Relaxed structures from a DFT study of Be on Ga's site next to Cd on Ga's site in GaN (P63mc)

They can include metastable forms and reference structures, such as a clean host or a free molecule. Learned potentials proposed many of the starting structures, and made any amorphous part.

A periodic cell (BeCdGa148N150, charge -1, net moment 1 μB), relaxed in HSE06:
300
Lattice="15.9242 0 0 -7.9621 13.7908 0 0 0 15.534" pbc="T T T"
Be 12.741 1.77 0.031
Cd -1.575 4.583 0.015
Ga 4.787 4.596 0.001
Ga 7.956 4.598 0.003
Ga 11.121 4.571 0.016
Ga 9.557 7.35 0
Ga 6.368 7.358 0
Ga -4.787 10.126 0.002
Ga 1.606 10.137 0
Ga 4.777 10.12 0
Ga 7.954 10.121 -0.001
Ga -6.374 12.863 0.001
N 12.738 1.832 1.844
N 0.002 1.834 1.954
N 3.183 1.837 1.951
N 6.37 1.838 1.953
N 9.554 1.84 1.952
N 1.589 4.593 1.952
N 4.777 4.597 1.955
N 7.957 4.598 1.955
N 11.141 4.595 1.959
N -3.189 7.361 1.956
N -0.008 7.355 1.953
N 3.18 7.353 1.953
N 6.368 7.355 1.954
N 9.555 7.353 1.954
N -4.782 10.115 1.957
N -1.594 10.115 1.952
N 1.593 10.116 1.954
N 4.776 10.11 1.953
N 7.96 10.112 1.953
N -6.37 12.866 1.955
N -3.186 12.871 1.953
N 0 12.872 1.952
N 3.186 12.869 1.952
N 6.368 12.868 1.953
N -1.61 4.588 2.164
Ga 11.181 0.936 2.545
Ga 14.3 0.938 2.543
Ga 1.584 0.918 2.583
Ga 4.776 0.92 2.584
Ga 7.969 0.921 2.583
Ga 12.724 3.622 2.587
Ga 0 3.663 2.615
Ga 3.18 3.676 2.585
Ga 6.368 3.676 2.589
Ga 9.551 3.673 2.588
Ga -1.603 6.439 2.619
Ga 1.582 6.43 2.584
Ga 4.773 6.435 2.587
Ga 7.961 6.436 2.588
Ga 11.152 6.43 2.59
Ga -3.188 9.196 2.589
Ga -0.001 9.193 2.585
Ga 3.183 9.193 2.586
Ga 6.367 9.195 2.588
Ga 9.552 9.193 2.587
Ga -4.78 11.954 2.59
Ga -1.591 11.953 2.586
Ga 1.597 11.958 2.584
Ga 4.778 11.955 2.582
Ga 7.955 11.956 2.583
N 1.593 0.915 4.541
N 4.777 0.919 4.54
N 7.96 0.919 4.539
N 11.147 0.917 4.522
N 14.325 0.92 4.524
N 3.186 3.677 4.542
N 6.368 3.676 4.543
N 9.547 3.677 4.542
N 1.589 6.434 4.543
N 4.776 6.435 4.541
N 7.959 6.435 4.543
N 11.145 6.434 4.546
N -3.188 9.197 4.545
N 0 9.196 4.542
N 3.183 9.193 4.541
N 6.368 9.193 4.542
N 9.552 9.193 4.542
N 4.775 11.948 4.538
N 7.961 11.95 4.54
N -4.777 11.952 4.544
N -1.593 11.953 4.541
N 1.59 11.952 4.539
N 0.013 3.667 4.572
N 12.717 3.659 4.56
N -1.596 6.453 4.575
Ga -0.006 1.829 5.174
Ga 3.182 1.837 5.174
Ga 6.37 1.837 5.176
Ga 9.56 1.834 5.165
Ga 12.735 1.829 5.178
Ga -1.602 4.59 5.152
Ga 1.593 4.595 5.185
Ga 4.776 4.596 5.176
Ga 7.96 4.595 5.178
Ga 11.143 4.591 5.179
Ga -3.19 7.359 5.188
Ga 0 7.358 5.185
Ga 3.182 7.354 5.174
Ga 6.367 7.355 5.177
Ga 9.553 7.354 5.176
Ga -4.78 10.114 5.177
Ga -1.593 10.114 5.175
Ga 1.592 10.116 5.174
Ga 4.775 10.115 5.176
Ga 7.96 10.114 5.176
Ga -6.372 12.87 5.175
Ga -3.185 12.872 5.176
Ga 0 12.872 5.174
Ga 3.185 12.876 5.164
Ga 6.367 12.876 5.162
N -0.001 1.833 7.13
N 3.185 1.837 7.128
N 6.369 1.838 7.131
N 9.553 1.837 7.122
N 12.737 1.833 7.133
N -1.595 4.595 7.121
N 1.594 4.597 7.138
N 4.777 4.597 7.13
N 7.96 4.597 7.132
N 11.141 4.597 7.134
N -3.19 7.357 7.14
N 0.001 7.358 7.138
N 3.185 7.356 7.128
N 6.368 7.355 7.131
N 9.55 7.356 7.13
N -4.78 10.114 7.131
N -1.594 10.115 7.129
N 1.592 10.114 7.129
N 4.776 10.113 7.13
N 7.96 10.112 7.131
N -6.372 12.869 7.129
N -3.186 12.871 7.131
N -0.001 12.872 7.13
N 3.184 12.87 7.122
N 6.368 12.867 7.12
Ga 1.591 0.918 7.765
Ga 4.776 0.919 7.767
Ga 7.964 0.92 7.766
Ga 11.144 0.916 7.761
Ga 14.33 0.913 7.759
Ga -0.007 3.675 7.761
Ga 3.185 3.675 7.765
Ga 6.368 3.676 7.766
Ga 9.553 3.673 7.765
Ga 12.74 3.676 7.758
Ga -1.594 6.429 7.763
Ga 1.594 6.437 7.765
Ga 4.775 6.435 7.766
Ga 7.96 6.435 7.767
Ga 11.142 6.434 7.766
Ga -3.186 9.197 7.766
Ga -0.001 9.197 7.766
Ga 3.184 9.194 7.765
Ga 6.368 9.194 7.767
Ga 9.552 9.194 7.767
Ga -4.78 11.953 7.766
Ga -1.592 11.953 7.767
Ga 1.594 11.954 7.765
Ga 4.776 11.954 7.764
Ga 7.958 11.953 7.765
N 1.593 0.917 9.716
N 4.777 0.919 9.72
N 7.964 0.92 9.72
N 11.142 0.916 9.709
N 14.331 0.911 9.704
N -0.004 3.674 9.719
N 3.188 3.674 9.716
N 6.369 3.676 9.719
N 9.552 3.673 9.719
N 12.738 3.676 9.713
N -1.594 6.432 9.72
N 1.596 6.438 9.713
N 4.776 6.436 9.719
N 7.96 6.436 9.72
N 11.141 6.434 9.716
N -3.186 9.199 9.716
N 0 9.2 9.717
N 3.184 9.195 9.719
N 6.368 9.194 9.72
N 9.552 9.193 9.72
N -4.778 11.953 9.718
N -1.592 11.954 9.72
N 1.594 11.955 9.719
N 4.776 11.954 9.719
N 7.958 11.952 9.719
Ga 12.74 1.829 10.337
Ga 1.594 4.597 10.343
Ga -3.191 7.357 10.345
Ga 0.003 7.357 10.345
Ga -0.008 1.828 10.353
Ga 3.181 1.837 10.358
Ga 6.371 1.837 10.358
Ga 9.56 1.835 10.364
Ga -1.597 4.592 10.365
Ga 4.777 4.596 10.355
Ga 7.962 4.595 10.355
Ga 11.146 4.594 10.35
Ga 3.184 7.356 10.357
Ga 6.368 7.355 10.357
Ga 9.553 7.355 10.359
Ga -4.779 10.115 10.356
Ga -1.593 10.114 10.357
Ga 1.593 10.117 10.357
Ga 4.776 10.117 10.356
Ga 7.96 10.116 10.358
Ga -6.373 12.871 10.357
Ga -3.186 12.872 10.357
Ga 0.002 12.873 10.357
Ga 3.186 12.877 10.363
Ga 6.367 12.876 10.366
N -0.012 1.815 12.293
N 3.181 1.836 12.31
N 6.373 1.837 12.31
N 9.566 1.836 12.316
N 12.74 1.822 12.268
N -1.6 4.591 12.332
N 1.605 4.603 12.285
N 4.78 4.597 12.306
N 7.961 4.598 12.306
N 11.145 4.594 12.302
N -3.201 7.365 12.287
N 0.01 7.364 12.289
N 3.186 7.357 12.309
N 6.369 7.355 12.309
N 9.554 7.354 12.312
N -4.782 10.116 12.307
N -1.593 10.115 12.309
N 1.595 10.121 12.308
N 4.777 10.114 12.307
N 7.96 10.115 12.31
N -6.371 12.867 12.306
N -3.185 12.871 12.309
N 0.002 12.873 12.309
N 3.188 12.881 12.314
N 6.366 12.878 12.316
Ga 4.776 0.92 12.947
Ga 12.725 3.635 12.925
Ga 0.025 3.654 12.923
Ga 3.185 3.677 12.944
Ga 6.37 3.677 12.944
Ga 9.554 3.676 12.944
Ga 1.588 6.433 12.941
Ga 4.776 6.435 12.946
Ga 7.961 6.435 12.946
Ga 11.151 6.43 12.944
Ga -1.597 6.463 12.925
Ga -3.19 9.196 12.946
Ga 0.004 9.198 12.945
Ga 3.185 9.196 12.946
Ga 6.368 9.196 12.945
Ga 9.553 9.195 12.947
Ga -4.781 11.954 12.946
Ga -1.59 11.955 12.946
Ga 1.6 11.962 12.949
Ga 4.778 11.956 12.949
Ga 1.581 0.916 12.951
Ga 7.972 0.922 12.95
Ga 11.174 0.931 12.988
Ga 14.308 0.931 12.997
Ga 7.955 11.958 12.951
N 0.163 3.562 14.817
N -1.61 6.619 14.824
N 1.595 0.889 14.899
N 4.783 0.92 14.899
N 7.982 0.927 14.901
N 11.232 0.97 14.93
N 14.239 0.967 14.94
N 12.513 3.397 14.857
N 3.218 3.674 14.895
N 6.374 3.677 14.896
N 9.531 3.676 14.894
N 1.587 6.432 14.896
N 4.777 6.437 14.899
N 7.96 6.437 14.899
N 11.154 6.417 14.901
N -3.204 9.229 14.897
N 0.017 9.229 14.897
N 3.186 9.195 14.898
N 6.367 9.194 14.897
N 9.55 9.193 14.9
N 4.778 11.948 14.897
N -4.778 11.955 14.898
N -1.587 11.962 14.898
N 1.611 11.977 14.9
N 7.949 11.959 14.902
Ga -0.031 1.805 15.525
Ga 3.175 1.833 15.528
Ga 6.381 1.837 15.532
Ga 9.607 1.834 15.531
Ga 1.611 4.578 15.526
Ga -3.193 7.388 15.531
Ga -0.003 7.381 15.526
Ga 3.178 7.354 15.531
Ga -1.593 10.12 15.529
Ga -3.185 12.873 15.532
Ga 0.01 12.88 15.532
Ga 3.215 12.915 15.532
Ga 6.348 12.918 15.529

A periodic cell (BeCdGa148N150, charge -2), relaxed in HSE06:
300
Lattice="15.9242 0 0 -7.9621 13.7908 0 0 0 15.534" pbc="T T T"
Ga 4.788 4.596 0.002
Ga 7.957 4.593 0.002
Ga 6.372 7.358 0
Ga -4.786 10.121 0.001
Ga 1.604 10.133 0.001
Ga 4.779 10.121 0
Ga 7.955 10.122 -0.001
Ga -6.378 12.867 -0.001
N 12.729 1.84 1.844
N 9.551 1.839 1.95
N 0.001 1.838 1.951
N 3.183 1.837 1.952
N 6.368 1.838 1.954
N 1.598 4.596 1.956
N 4.78 4.598 1.958
N 7.956 4.599 1.958
N 11.139 4.595 1.953
N -3.187 7.361 1.955
N 0 7.361 1.956
N 3.184 7.355 1.955
N 6.37 7.356 1.956
N 9.555 7.354 1.954
N -4.782 10.116 1.957
N -1.594 10.114 1.953
N 1.595 10.117 1.957
N 4.778 10.111 1.955
N 7.96 10.114 1.954
N -6.371 12.867 1.956
N -3.187 12.871 1.954
N -0.002 12.87 1.953
N 3.184 12.866 1.955
N 6.366 12.872 1.95
N -1.594 4.598 2.183
Ga 11.182 0.94 2.536
Ga 14.29 0.95 2.529
Ga 1.578 0.922 2.578
Ga 4.774 0.921 2.583
Ga 7.97 0.922 2.579
Ga 12.733 3.634 2.568
Ga 0.001 3.672 2.608
Ga 3.182 3.677 2.585
Ga 6.37 3.676 2.589
Ga 9.558 3.675 2.578
Ga -1.595 6.436 2.612
Ga 1.584 6.431 2.584
Ga 4.776 6.436 2.587
Ga 7.964 6.435 2.586
Ga 11.155 6.422 2.578
Ga -3.187 9.191 2.586
Ga 0.001 9.193 2.585
Ga 3.184 9.195 2.586
Ga 6.369 9.196 2.587
Ga 9.552 9.192 2.585
Ga -4.782 11.954 2.588
Ga -1.592 11.952 2.584
Ga 1.598 11.959 2.584
Ga 4.777 11.958 2.579
Ga 7.952 11.961 2.58
N 1.593 0.915 4.539
N 4.777 0.919 4.541
N 7.959 0.918 4.539
N 11.146 0.917 4.521
N 14.326 0.922 4.519
N 3.189 3.677 4.544
N 6.368 3.676 4.545
N 9.546 3.677 4.539
N 1.592 6.436 4.546
N 4.777 6.436 4.543
N 7.96 6.436 4.543
N 11.146 6.436 4.542
N -3.188 9.199 4.544
N 0.001 9.199 4.544
N 3.185 9.194 4.543
N 6.369 9.193 4.543
N 9.552 9.194 4.542
N 4.776 11.949 4.538
N -4.778 11.952 4.544
N -1.594 11.953 4.542
N 1.589 11.952 4.542
N 7.961 11.951 4.539
N 0.021 3.667 4.573
N 12.718 3.662 4.556
N -1.594 6.46 4.576
Ga -1.6 4.592 5.138
Ga -0.007 1.831 5.17
Ga 3.181 1.837 5.173
Ga 6.37 1.837 5.175
Ga 9.561 1.836 5.16
Ga 12.734 1.833 5.168
Ga 1.594 4.595 5.185
Ga 4.777 4.596 5.176
Ga 7.963 4.595 5.175
Ga 11.145 4.591 5.172
Ga -3.189 7.358 5.184
Ga 0 7.359 5.185
Ga 3.183 7.355 5.175
Ga 6.37 7.355 5.177
Ga 9.556 7.353 5.173
Ga -4.78 10.114 5.176
Ga -1.594 10.113 5.175
Ga 1.592 10.117 5.175
Ga 4.776 10.117 5.175
Ga 7.96 10.116 5.175
Ga -6.373 12.872 5.173
Ga -3.186 12.872 5.176
Ga 0 12.873 5.174
Ga 3.185 12.878 5.161
Ga 6.366 12.881 5.158
N -0.001 1.833 7.128
N 3.185 1.837 7.128
N 6.369 1.837 7.131
N 9.552 1.837 7.12
N 12.737 1.833 7.127
N -1.594 4.596 7.114
N 1.596 4.598 7.138
N 4.778 4.597 7.131
N 7.96 4.597 7.13
N 11.141 4.598 7.129
N -3.19 7.358 7.138
N 0.002 7.359 7.139
N 3.187 7.357 7.129
N 6.369 7.355 7.132
N 9.551 7.356 7.128
N -4.78 10.114 7.131
N -1.594 10.115 7.13
N 1.593 10.115 7.13
N 4.777 10.114 7.131
N 7.961 10.113 7.13
N -6.371 12.87 7.129
N -3.186 12.871 7.131
N -0.001 12.871 7.13
N 3.184 12.87 7.12
N 6.368 12.868 7.118
Ga 1.589 0.919 7.765
Ga 4.776 0.92 7.768
Ga 7.965 0.921 7.766
Ga 11.145 0.918 7.759
Ga 14.329 0.916 7.757
Ga -0.009 3.677 7.758
Ga 3.185 3.675 7.767
Ga 6.37 3.677 7.767
Ga 9.555 3.673 7.764
Ga 12.741 3.677 7.754
Ga -1.594 6.427 7.761
Ga 1.594 6.437 7.766
Ga 4.776 6.436 7.767
Ga 7.962 6.435 7.767
Ga 11.143 6.433 7.766
Ga -3.186 9.195 7.768
Ga 0 9.196 7.768
Ga 3.184 9.195 7.767
Ga 6.369 9.195 7.767
Ga 9.552 9.193 7.767
Ga -4.78 11.953 7.767
Ga -1.592 11.952 7.768
Ga 1.595 11.954 7.766
Ga 4.776 11.956 7.763
Ga 7.957 11.954 7.764
N 1.593 0.917 9.715
N 4.777 0.919 9.721
N 7.963 0.92 9.72
N 11.141 0.916 9.705
N 14.33 0.912 9.701
N -0.005 3.675 9.714
N 3.188 3.674 9.716
N 6.369 3.676 9.719
N 9.552 3.672 9.715
N 12.738 3.676 9.705
N -1.594 6.431 9.716
N 1.596 6.438 9.712
N 4.777 6.436 9.72
N 7.961 6.435 9.719
N 11.141 6.434 9.713
N -3.186 9.198 9.717
N -0.001 9.199 9.718
N 3.185 9.195 9.719
N 6.369 9.194 9.72
N 9.552 9.193 9.72
N -4.779 11.952 9.719
N -1.593 11.953 9.721
N 1.593 11.954 9.719
N 4.776 11.954 9.717
N 7.958 11.952 9.718
Ga 12.738 1.833 10.344
Ga 1.59 4.596 10.346
Ga -3.189 7.353 10.349
Ga 0 7.354 10.349
Ga -0.01 1.832 10.354
Ga 3.18 1.838 10.361
Ga 6.371 1.837 10.36
Ga 9.563 1.835 10.368
Ga -1.601 4.589 10.375
Ga 4.776 4.595 10.358
Ga 7.965 4.594 10.357
Ga 11.15 4.591 10.356
Ga 3.183 7.355 10.36
Ga 6.37 7.355 10.359
Ga 9.556 7.352 10.361
Ga -4.779 10.113 10.359
Ga -1.593 10.112 10.361
Ga 1.592 10.116 10.359
Ga 4.776 10.118 10.358
Ga 7.961 10.116 10.36
Ga -6.374 12.873 10.359
Ga -3.186 12.871 10.359
Ga 0.002 12.872 10.36
Ga 3.186 12.879 10.366
Ga 6.366 12.879 10.366
N -0.011 1.819 12.291
N 3.181 1.837 12.311
N 6.371 1.837 12.311
N 9.564 1.834 12.315
N 12.737 1.818 12.262
N -1.604 4.587 12.325
N 1.605 4.604 12.284
N 4.78 4.597 12.307
N 7.959 4.597 12.305
N 11.139 4.595 12.294
N -3.199 7.362 12.288
N 0.011 7.362 12.289
N 3.188 7.357 12.31
N 6.37 7.355 12.31
N 9.553 7.354 12.312
N -4.781 10.115 12.308
N -1.594 10.113 12.311
N 1.595 10.118 12.309
N 4.777 10.113 12.308
N 7.961 10.115 12.311
N -6.372 12.868 12.307
N -3.186 12.871 12.311
N 0 12.871 12.31
N 3.186 12.877 12.312
N 6.366 12.876 12.313
Ga 0.015 3.662 12.936
Ga 3.181 3.68 12.95
Ga 6.371 3.677 12.948
Ga -1.596 6.448 12.94
Ga 1.587 6.432 12.944
Ga 4.777 6.435 12.948
Ga 7.964 6.432 12.948
Ga 11.153 6.421 12.949
Ga 3.185 9.196 12.948
Ga 6.368 9.196 12.946
Ga 9.553 9.192 12.949
Ga -4.783 11.953 12.948
Ga -1.591 11.952 12.949
Ga 1.576 0.92 12.954
Ga 4.775 0.921 12.95
Ga 7.974 0.922 12.954
Ga 11.177 0.932 13.002
Ga 14.303 0.938 12.994
Ga 12.712 3.625 12.99
Ga 9.558 3.676 12.953
Ga -3.189 9.189 12.95
Ga 0.003 9.191 12.951
Ga 1.6 11.959 12.952
Ga 4.776 11.958 12.951
Ga 7.953 11.96 12.952
N 0.184 3.573 14.821
N -1.593 6.624 14.831
N 1.594 0.89 14.9
N 4.78 0.919 14.901
N 7.974 0.921 14.902
N 11.213 0.931 14.934
N 14.239 0.969 14.928
N 12.542 3.427 14.865
N 3.225 3.677 14.898
N 6.369 3.676 14.898
N 9.509 3.674 14.895
N 1.596 6.437 14.897
N 4.781 6.438 14.901
N 7.959 6.436 14.9
N 11.152 6.413 14.9
N -3.205 9.225 14.899
N 0.021 9.228 14.9
N 3.189 9.195 14.9
N 6.369 9.193 14.898
N 9.548 9.191 14.902
N 4.777 11.944 14.897
N -4.781 11.953 14.899
N -1.591 11.958 14.9
N 1.604 11.964 14.901
N 7.946 11.959 14.903
Ga -0.042 1.823 15.516
Ga 3.17 1.837 15.526
Ga 6.38 1.837 15.531
Ga 9.613 1.833 15.521
Be 12.684 1.835 15.509
Cd -1.647 4.533 15.529
Ga 11.156 4.525 15.519
Ga 1.608 4.58 15.526
Ga 9.566 7.34 15.531
Ga -3.185 7.369 15.525
Ga -0.004 7.373 15.526
Ga 3.181 7.355 15.532
Ga -1.592 10.113 15.528
Ga -3.187 12.872 15.532
Ga 0.009 12.876 15.531
Ga 3.205 12.909 15.53
Ga 6.341 12.931 15.523

A periodic cell (BeCdGa148N150, charge -1, net moment 1 μB), relaxed in DD-r2SCAN (18.4% exact exchange):
300
Lattice="15.8551 0 0 -7.9275 13.7309 0 0 0 15.4707" pbc="T T T"
Ga 6.354 1.829 -0.001
Be 12.684 1.758 0.031
Cd -1.566 4.563 0.015
Ga 4.767 4.576 0.001
Ga 7.921 4.577 0.003
Ga 11.07 4.555 0.017
Ga 6.341 7.326 0
Ga 9.516 7.319 0
Ga -4.766 10.082 0.003
Ga 1.599 10.093 0
Ga 4.757 10.075 0
Ga 7.92 10.077 0
Ga -6.346 12.807 0.001
N 12.683 1.824 1.84
N 0.002 1.826 1.946
N 3.17 1.828 1.943
N 6.343 1.83 1.945
N 9.513 1.832 1.944
N 1.582 4.572 1.944
N 4.757 4.577 1.947
N 7.923 4.578 1.947
N -3.175 7.329 1.948
N -0.008 7.323 1.944
N 3.166 7.321 1.945
N 6.34 7.323 1.946
N 9.514 7.321 1.946
N -4.761 10.072 1.949
N -1.587 10.071 1.944
N 1.586 10.072 1.946
N 4.755 10.066 1.945
N 7.926 10.068 1.945
N -6.342 12.81 1.947
N -3.171 12.815 1.945
N 0 12.816 1.944
N 3.172 12.813 1.944
N 6.341 12.812 1.945
N 11.093 4.575 1.951
N -1.603 4.568 2.159
Ga 11.132 0.931 2.536
Ga 14.239 0.934 2.534
Ga 1.578 0.914 2.573
Ga 4.756 0.916 2.574
Ga 7.935 0.917 2.573
Ga 0.001 3.647 2.605
Ga 12.669 3.607 2.578
Ga 3.167 3.66 2.575
Ga 6.341 3.66 2.579
Ga 9.51 3.657 2.578
Ga -1.595 6.411 2.609
Ga 1.576 6.402 2.573
Ga 4.753 6.407 2.576
Ga 7.927 6.408 2.578
Ga 11.104 6.402 2.58
Ga -3.173 9.156 2.579
Ga 0 9.153 2.575
Ga 3.169 9.153 2.576
Ga 6.34 9.155 2.577
Ga 9.511 9.153 2.577
Ga -4.758 11.902 2.58
Ga -1.584 11.901 2.575
Ga 1.591 11.906 2.574
Ga 4.757 11.903 2.571
Ga 7.921 11.904 2.573
N 1.587 0.911 4.522
N 4.757 0.915 4.521
N 7.926 0.914 4.521
N 11.099 0.913 4.504
N 14.264 0.916 4.506
N 12.662 3.643 4.542
N 3.172 3.661 4.523
N 6.341 3.66 4.524
N 9.506 3.661 4.524
N 1.583 6.406 4.524
N 4.755 6.407 4.523
N 7.925 6.407 4.524
N 11.097 6.407 4.528
N -3.174 9.157 4.526
N 0.001 9.156 4.523
N 3.17 9.153 4.522
N 6.341 9.153 4.524
N 9.511 9.153 4.524
N -4.756 11.9 4.525
N -1.586 11.901 4.522
N 1.584 11.9 4.521
N 4.755 11.896 4.519
N 7.927 11.898 4.521
N 0.014 3.651 4.553
N -1.589 6.425 4.556
Ga 9.518 1.826 5.144
Ga -1.594 4.57 5.131
Ga 3.171 12.819 5.143
Ga 6.34 12.82 5.141
Ga -0.005 1.821 5.154
Ga 3.169 1.829 5.153
Ga 6.343 1.829 5.155
Ga 12.68 1.82 5.157
Ga 1.587 4.575 5.164
Ga 4.755 4.576 5.155
Ga 7.926 4.576 5.157
Ga 11.095 4.571 5.159
Ga -3.176 7.327 5.167
Ga 0 7.326 5.165
Ga 3.168 7.322 5.153
Ga 6.34 7.323 5.156
Ga 9.512 7.322 5.155
Ga -4.759 10.07 5.156
Ga -1.586 10.07 5.154
Ga 1.585 10.072 5.153
Ga 4.755 10.071 5.155
Ga 7.926 10.07 5.155
Ga -6.344 12.814 5.154
Ga -3.171 12.816 5.155
Ga 0.001 12.816 5.154
N -0.001 1.825 7.101
N 3.171 1.829 7.099
N 6.342 1.83 7.101
N 9.512 1.829 7.093
N 12.682 1.825 7.103
N -1.588 4.575 7.092
N 1.588 4.577 7.109
N 4.757 4.577 7.1
N 7.926 4.577 7.103
N 11.093 4.577 7.105
N -3.176 7.325 7.111
N 0.001 7.326 7.109
N 3.172 7.324 7.098
N 6.341 7.323 7.102
N 9.509 7.324 7.101
N -4.759 10.07 7.101
N -1.586 10.071 7.1
N 1.586 10.07 7.1
N 4.756 10.069 7.101
N 7.926 10.068 7.102
N -6.343 12.813 7.1
N -3.171 12.815 7.101
N 0 12.816 7.101
N 3.17 12.814 7.093
N 6.341 12.811 7.091
Ga 1.584 0.914 7.733
Ga 4.756 0.915 7.736
Ga 7.93 0.916 7.734
Ga 11.095 0.912 7.729
Ga 14.269 0.909 7.727
Ga -0.006 3.659 7.729
Ga 3.172 3.659 7.734
Ga 6.341 3.66 7.735
Ga 9.512 3.657 7.734
Ga 12.685 3.66 7.727
Ga -1.587 6.401 7.731
Ga 1.587 6.409 7.733
Ga 4.755 6.407 7.734
Ga 7.926 6.407 7.736
Ga 11.094 6.406 7.735
Ga -3.172 9.157 7.735
Ga 0 9.157 7.735
Ga 3.17 9.154 7.734
Ga 6.341 9.154 7.735
Ga 9.511 9.154 7.736
Ga -4.758 11.901 7.735
Ga -1.585 11.901 7.735
Ga 1.588 11.902 7.733
Ga 4.756 11.902 7.732
Ga 7.924 11.901 7.734
N 1.587 0.913 9.676
N 4.757 0.915 9.681
N 7.93 0.916 9.68
N 11.094 0.912 9.669
N 14.269 0.907 9.664
N -0.004 3.658 9.68
N 3.175 3.658 9.676
N 6.342 3.66 9.679
N 9.511 3.657 9.679
N 12.683 3.66 9.674
N -1.586 6.405 9.68
N 1.589 6.41 9.673
N 4.756 6.408 9.679
N 7.926 6.408 9.68
N 11.093 6.407 9.676
N -3.172 9.159 9.677
N 0 9.16 9.677
N 3.171 9.155 9.679
N 6.341 9.154 9.68
N 9.511 9.154 9.681
N -4.757 11.901 9.679
N -1.585 11.902 9.68
N 1.588 11.903 9.679
N 4.756 11.902 9.679
N 7.924 11.9 9.679
Ga -0.007 1.82 10.31
Ga 3.168 1.829 10.316
Ga 6.344 1.829 10.316
Ga 9.519 1.827 10.322
Ga 12.685 1.821 10.295
Ga -1.589 4.572 10.322
Ga 1.588 4.577 10.301
Ga 4.756 4.576 10.313
Ga 7.928 4.575 10.313
Ga 11.098 4.575 10.307
Ga -3.177 7.326 10.303
Ga 0.003 7.326 10.303
Ga 3.171 7.324 10.315
Ga 6.341 7.323 10.315
Ga 9.512 7.323 10.317
Ga -4.758 10.071 10.314
Ga -1.586 10.071 10.316
Ga 1.587 10.073 10.315
Ga 4.756 10.073 10.314
Ga 7.926 10.072 10.316
Ga -6.344 12.815 10.315
Ga -3.172 12.816 10.315
Ga 0.002 12.817 10.315
Ga 3.173 12.821 10.321
Ga 6.34 12.82 10.324
N -0.011 1.806 12.242
N 12.685 1.814 12.217
N 1.599 4.583 12.234
N -3.187 7.333 12.236
N 0.011 7.332 12.238
N 3.168 1.828 12.26
N 6.346 1.829 12.26
N 9.525 1.828 12.266
N -1.592 4.571 12.282
N 4.76 4.577 12.256
N 7.927 4.578 12.256
N 11.096 4.575 12.25
N 3.172 7.325 12.259
N 6.342 7.323 12.259
N 9.513 7.322 12.262
N -4.761 10.072 12.256
N -1.586 10.071 12.259
N 1.589 10.077 12.258
N 4.756 10.07 12.257
N 7.926 10.071 12.26
N -6.343 12.811 12.255
N -3.171 12.816 12.259
N 0.002 12.817 12.259
N 3.175 12.825 12.263
N 6.339 12.822 12.266
Ga 1.575 0.912 12.898
Ga 4.756 0.916 12.895
Ga 7.938 0.918 12.898
Ga 11.126 0.926 12.936
Ga 14.247 0.927 12.943
Ga 0.027 3.638 12.87
Ga 12.671 3.621 12.867
Ga 3.172 3.662 12.892
Ga 6.343 3.661 12.892
Ga 9.512 3.66 12.891
Ga -1.589 6.436 12.872
Ga 1.582 6.405 12.888
Ga 4.756 6.407 12.893
Ga 7.927 6.407 12.894
Ga 11.103 6.403 12.891
Ga -3.175 9.157 12.894
Ga 0.004 9.158 12.893
Ga 3.171 9.156 12.893
Ga 6.34 9.156 12.893
Ga 9.511 9.155 12.894
Ga -4.76 11.902 12.894
Ga -1.583 11.903 12.894
Ga 1.594 11.91 12.897
Ga 4.758 11.904 12.897
Ga 7.921 11.906 12.898
N 1.59 0.885 14.838
N 4.763 0.916 14.838
N 7.947 0.922 14.84
N 12.454 3.387 14.791
N 0.167 3.545 14.755
N 3.206 3.658 14.834
N 6.347 3.661 14.836
N 9.49 3.66 14.833
N 1.581 6.404 14.835
N 4.757 6.409 14.838
N 7.926 6.409 14.839
N 11.105 6.391 14.84
N -1.603 6.593 14.763
N -3.19 9.19 14.836
N 0.018 9.189 14.836
N 3.173 9.155 14.838
N 6.34 9.153 14.837
N 9.508 9.153 14.84
N -4.757 11.903 14.837
N -1.58 11.91 14.838
N 1.605 11.925 14.839
N 4.758 11.896 14.837
N 7.915 11.907 14.841
N 11.182 0.963 14.868
N 14.181 0.961 14.877
Ga -0.029 1.796 15.462
Ga 3.162 1.825 15.465
Ga 9.565 1.825 15.468
Ga 1.606 4.558 15.462
Ga -0.002 7.349 15.463
Ga 3.165 7.322 15.469
Ga -3.179 7.357 15.469
Ga -1.585 10.076 15.466
Ga -3.17 12.818 15.469
Ga 0.011 12.823 15.469
Ga 3.2 12.858 15.469
Ga 6.321 12.86 15.466
